kyanite (Al2SiO5) (P-1)
functional: DFT-PBE
calculated minimum direct energy gap: 5.488 eV
measured: band gap = 9.4 eV (kyanite, 300 K, normal-incidence specular reflectance)

AlBNAs (P6̄m2, no. 187)
functional: PET-OMat-S+D3(BJ) (machine-learned potential)
remark: without LO-TO splitting
highest optical phonon frequency at Γ: 940 cm-1